Simulation summary

Q: What does r²SCAN give for monoclinic Y4W2Ge3C3 (C2/c, #15)?
A: The N_4d(E_F) of Y in states/(eV·Y atom) is 0.40, the N_5d(E_F) of W in states/(eV·W atom) is 0.71, the N_4s(E_F) of Ge in states/(eV·Ge atom) is 0.025, the N_4p(E_F) of Ge in states/(eV·Ge atom) is 0.26 and the N_2p(E_F) of C in states/(eV·C atom) is 0.098.

Task: estimate the r²SCAN+rVV10 result for trigonal NiCo2Te6 (P-31m, #162).
Answer: N_3d(E_F) of Ni in states/(eV·Ni atom) 0.22, N_3d(E_F) of Co in states/(eV·Co atom) 0.37, N_5s(E_F) of Te in states/(eV·Te atom) 0.011 and N_5p(E_F) of Te in states/(eV·Te atom) 0.38